First-principles data

We ran r2SCAN on MnFe3N4 [Pmm2] and found that its theoretical density is 6.178 g cm⁻³ and its mean NN distance is 1.809 angstrom. When Ba4IrSe6 [R-3c] is calculated with r2SCAN, the theoretical density is 6.017 g cm⁻³, the mean NN distance is 2.824 angstrom, the lattice parameter along the a axis is 12.28 angstrom, the lattice parameter c is 15.41 angstrom and the mean radius of the first coordination shell around the selenium site is 2.582 angstrom. When TiFePtNi [P4mm] is calculated with r2SCAN, the theoretical density is 10.92 g cm⁻³, the mean NN distance is 2.496 angstrom, the lattice parameter along the a axis is 3.207 angstrom, the lattice parameter c is 5.287 angstrom and the ⟨dNN⟩ (Ti site, 14-fold coordination) is 2.804 angstrom. We ran r2SCAN on Ag3Bi2 [C2/m] and found that its theoretical density is 10.52 g cm⁻³, its mean NN distance is 2.874 angstrom, its lattice parameter along the a axis is 9.951 angstrom, its cell parameter along the b axis is 5.703 angstrom, its lattice parameter c is 4.636 angstrom and its ⟨dNN⟩ (Bi site, 13-fold coordination) is 3.364 angstrom. We ran HSE06 on Au2ZnGeS4 [Pmn21] and found that its theoretical density is 6.073 g cm⁻³, its mean NN distance is 2.272 angstrom, its lattice parameter along the a axis is 7.543 angstrom, its cell parameter along the b axis is 7.371 angstrom, its lattice parameter c is 6.493 angstrom and its ⟨dNN⟩ (Au site, 4-fold coordination) is 2.619 angstrom. We ran r2SCAN on ordered In0.6Ga0.4As [C2] and found that its theoretical density is 5.474 g cm⁻³, its mean NN distance is 2.514 angstrom, its lattice parameter along the a axis is 13.21 angstrom, its cell parameter along the b axis is 5.934 angstrom, its lattice parameter c is 9.349 angstrom and its ∠(a, c) of the conventional cell is 134.7 deg. We ran r2SCAN on Y4Sb3S [Pmm2] and found that its theoretical density is 5.450 g cm⁻³, its mean NN distance is 3.030 angstrom, its lattice parameter along the a axis is 4.262 angstrom, its cell parameter along the b axis is 7.292 angstrom, its lattice parameter c is 7.382 angstrom and its ⟨dNN⟩ (S site, 6-fold coordination) is 3.011 angstrom. When ordered Cs2AgAs0.5P0.5 [Amm2] is calculated with HSE06, the theoretical density is 4.821 g cm⁻³, the mean NN distance is 3.107 angstrom, the lattice parameter along the a axis is 6.502 angstrom, the cell parameter along the b axis is 11.11 angstrom, the lattice parameter c is 8.138 angstrom and the ⟨dNN⟩ (P site, 2-fold coordination) is 2.450 angstrom. We ran r2SCAN on ordered Hf0.5Zr1.5PbAs [P3m1] and found that its theoretical density is 9.270 g cm⁻³, its mean NN distance is 2.757 angstrom, its lattice parameter along the a axis is 3.850 angstrom, its lattice parameter c is 14.18 angstrom and its ⟨dNN⟩ (Pb site, 6-fold coordination) is 3.038 angstrom. We ran PBEsol on Hg3ZnS4 [Amm2] and found that its theoretical density is 6.927 g cm⁻³, its mean NN distance is 2.439 angstrom, its lattice parameter along the a axis is 4.049 angstrom, its cell parameter along the b axis is 8.148 angstrom, its lattice parameter c is 11.56 angstrom and its ⟨dNN⟩ (S site, 4-fold coordination) is 2.496 angstrom. We ran PBEsol on Cu2BiMnSe4 [I-42m] and found that its theoretical density is 6.178 g cm⁻³, its mean NN distance is 2.451 angstrom, its lattice parameter along the a axis is 5.777 angstrom, its lattice parameter c is 11.39 angstrom and its ⟨dNN⟩ (Bi site, 4-fold coordination) is 2.789 angstrom. We ran r2SCAN on Zr6NiSe2 [P-62m] and found that its theoretical density is 7.246 g cm⁻³, its mean NN distance is 2.747 angstrom, its lattice parameter along the a axis is 7.464 angstrom, its lattice parameter c is 3.629 angstrom and its ⟨dNN⟩ (Ni site, 6-fold coordination) is 2.579 angstrom. We ran HSE06 on IrC6N6H3 [P-31m] and found that its theoretical density is 2.623 g cm⁻³, its mean NN distance is 1.224 angstrom, its lattice parameter along the a axis is 6.739 angstrom, its lattice parameter c is 5.655 angstrom and its ⟨dNN⟩ (Ir site, 6-fold coordination) is 2.010 angstrom. Experimentally, it has a = 6.61, c = 5.86 Å (trigonal). We ran r2SCAN on CdHg3S3Se [R3m] and found that its theoretical density is 8.536 g cm⁻³, its mean NN distance is 2.769 angstrom, its lattice parameter along the a axis is 3.933 angstrom, its lattice parameter c is 38.75 angstrom and its ⟨dNN⟩ (Hg site, 6-fold coordination) is 2.802 angstrom. When Cu2ZnGeTe4 [Ama2] is calculated with r2SCAN, the theoretical density is 5.918 g cm⁻³, the mean NN distance is 2.577 angstrom, the lattice parameter along the a axis is 8.521 angstrom, the cell parameter along the b axis is 8.526 angstrom and the lattice parameter c is 11.98 angstrom. As measured, Cu2ZnGeTe4 (stannite, I-42m) has a density of 6.067 g/cm³ (300 K, X-ray). When HfFeCu4 [F-43m] is calculated with PBEsol, the theoretical density is 10.52 g cm⁻³, the mean NN distance is 2.517 angstrom, the lattice parameter along the a axis is 6.757 angstrom and the ⟨dNN⟩ (Cu site, 6-fold coordination) is 2.389 angstrom. When MgCdZn4Se6 [P3m1] is calculated with HSE06, the theoretical density is 4.905 g cm⁻³, the mean NN distance is 2.489 angstrom, the lattice parameter along the a axis is 4.105 angstrom, the lattice parameter c is 20.23 angstrom and the ⟨dNN⟩ (Se site, 4-fold coordination) is 2.520 angstrom. We ran r2SCAN on TaMoCo5Ru [P4/mmm] and found that its theoretical density is 11.68 g cm⁻³, its mean NN distance is 2.511 angstrom, its lattice parameter along the a axis is 3.624 angstrom, its lattice parameter c is 7.279 angstrom and its ⟨dNN⟩ (Ru site, 12-fold coordination) is 2.618 angstrom. When Na2SnCl4I2 [I4/mmm] is calculated with r2SCAN, the theoretical density is 3.317 g cm⁻³, the mean NN distance is 2.761 angstrom, the lattice parameter along the a axis is 6.965 angstrom, the lattice parameter c is 11.56 angstrom and the ⟨dNN⟩ (Na site, 12-fold coordination) is 3.693 angstrom. When zincblende magnesium telluride (+0.5% biaxial strain parallel to (110)) is calculated with PBEsol, the theoretical density is 3.757 g cm⁻³, the mean NN distance is 2.792 angstrom, the minimum first-shell distance around Te is 2.792 angstrom, the longest Te bond length in the first coordination shell is 2.796 angstrom and the strain perpendicular to the (110) plane is -0.482 %. In the lab, unstrained MgTe (wurtzite, P63mc) shows a density of 3.85 g/cm³. When Mg4SnO5 [I4] is calculated with r2SCAN, the theoretical density is 4.281 g cm⁻³, the mean NN distance is 2.018 angstrom, the lattice parameter along the a axis is 6.579 angstrom, the lattice parameter c is 5.304 angstrom and the ⟨dNN⟩ (Mg site, 6-fold coordination) is 2.235 angstrom. We ran HSE06 on InAl4AsPSb3 [P1] (P1 order with 60% unlike pairs) and found that its theoretical density is 4.289 g cm⁻³, its mean NN distance is 2.531 angstrom, its lattice parameter along the a axis is 7.307 angstrom, its cell parameter along the b axis is 8.478 angstrom and its lattice parameter c is 9.498 angstrom. We ran PBEsol on Mn7LiCu4 [Pmm2] (remark: doubtful) and found that its theoretical density is 7.981 g cm⁻³, its mean NN distance is 2.433 angstrom, its lattice parameter along the a axis is 2.501 angstrom, its cell parameter along the b axis is 7.606 angstrom, its lattice parameter c is 7.062 angstrom and its ⟨dNN⟩ (Mn site, 12-fold coordination) is 2.502 angstrom. When V3Pt4 [I4/mmm] is calculated with r2SCAN, the theoretical density is 15.13 g cm⁻³, the mean NN distance is 2.600 angstrom, the lattice parameter along the a axis is 3.226 angstrom, the lattice parameter c is 19.67 angstrom and the mean radius of the first coordination shell around the vanadium site is 2.807 angstrom.